Q: What does DFT (r2SCAN) give for As on Ga's site with added H near the interface of Al2O3 on cation-terminated In0.5Ga0.5As(001) (interface 1 (cation-terminated upper (001) face of In0.5Ga0.5As under Al2O3), 0.6 Å into In0.5Ga0.5As) (remark: one site in one model; the passivant doesn't stay bonded at the defect; includes a wider rearrangement of the stack; not checked against measurements)?
A: The H binding energy (positive if bound) relative to interstitial H 7.3 Å into In0.5Ga0.5As, Fermi level at the In0.5Ga0.5As VBM is 0.99 eV, the binding energy of H (positive for bound) referenced to the H interstitial 7.3 Å deep in In0.5Ga0.5As, EF at midgap of In0.5Ga0.5As is 1.19 eV and the energy to release H into an interstitial site 7.3 Å into In0.5Ga0.5As, Fermi level at the In0.5Ga0.5As conduction-band minimum is 1.19 eV.

Task: estimate the CCSD(T)//ωB97X-D3(BJ) result for the electron-impact fragmentation of AlCl2(OCH2CF3) gas into a rearranged AlCl(OCH2CF3)⁺ cation and the atomic anion Cl⁻ (remark: not checked against measurements).
Answer: thermochemical threshold at 0 K 8.23 eV

Q: What does rev-vdW-DF2 give for adsorbed cyclo-C(CH3)(SiH3)CHCHCHCH on the Si-terminated (210) surface of HfSi (indexed with b < c < a) (remark: this method missed its lab check)?
A: The binding energy to the surface (negative if bound) is -1.98 eV and the energy of formation from CH4(g), SiH4(g) and H2(g) is 4.62 eV.

Q: What does LAK on r2SCAN geometries give for a Zn atom (bonded to 5 O; to 4 O without the defect; 3.96 Å from the defect) at an O vacancy holding two H (charge 0; as two H on metals; the missing O was bonded to 2 Ga and 1 Zn; nearest metals Ga at 1.8 Å, Ga at 2.1 Å, Zn at 2.1 Å, Ga at 3.5 Å and Zn at 3.7 Å) in amorphous Ga-Zn-O with Ga:Zn = 1:1 (remark: such values missed their lab check; a learned potential made the glass)?
A: The nuclear quadrupole coupling constant C_Q of ⁶⁷Zn is 21.0 MHz.

Task: estimate the ωB97M-V//ωB97X-D3(BJ) result for the gas-phase dissociation Ti(NHMe)(NMe2)3 → Ti(NMe2)3 + NHMe (remark: not checked against measurements).
Answer: bond dissociation energy at 0 K 3.46 eV

Task: estimate the LDA on r2SCAN+rVV10 geometries result for a ferroelectric Pca2_1 Hf0.5Zr0.5O2(001) film sandwiched between O-terminated RuO2(100) electrodes under short-circuit conditions (8 cation planes thick, ordered alloy, rutile RuO2 strained to fit the film, abrupt single-domain model, polarization counted from cubic fluorite, with 1/2 O removed and 1/2 F added for each outermost cation at its top interface, at the bottom electrode) (remark: the same calculation in r2SCAN+rVV10 missed its lab check; an electrode reconstructed; sensitive to spin; includes any change in the interface's bonding).
Answer: Φn(P away from electrode) − Φn(P toward electrode) 1.46 eV

Task: estimate the r2SCAN on HSE06 geometries result for aluminum replacing silicon adjacent to aluminum replacing silicon in beta-silicon carbide (3C polytype, charge -1, spin 1/2, about C2v symmetry, nucleus: Al with 4 C at 1.96 to 2.01 Å, part of the defect, 2.01 Å from the atom with the most spin, mean of 2 alike) (remark: the isotropic part lacks core polarization).
Answer: ²⁷Al isotropic hyperfine coupling constant -20.5 MHz and axial part b of the aluminum-27 hyperfine interaction (A∥ = A_iso + 2b) 7.67 MHz

Q: What does HSE06 ΔSCF on r2SCAN geometries give for chromium replacing zirconium in monoclinic zirconia (charge +2, atom: O with 1 Cr at 1.67 Å and 2 Zr at 2.40 to 2.47 Å, 1.7 Å from the defect) (remark: such values missed their lab check; metastable, as the same atoms form a lower defect; the ground state's spin is unsure)?
A: The oxygen 1s core-electron binding energy minus its value at the same site in the defect-free lattice is 1.82 eV and the O 1s BE shift referenced to the mean over O sites in the pristine host is 1.57 eV.